DFT results

[r2SCAN+rVV10] ZnGaPS(11-20) surface (R3m): electron affinity calculated with the slab's functional = 3.53 eV, ionisation potential (IP) with the slab's exchange-correlation functional = 5.77 eV
[r2SCAN] ThO2 (Pnma), (001) surface: electron affinity calculated with the slab's functional = 1.02 eV, ionisation potential (IP) with the slab's exchange-correlation functional = 5.10 eV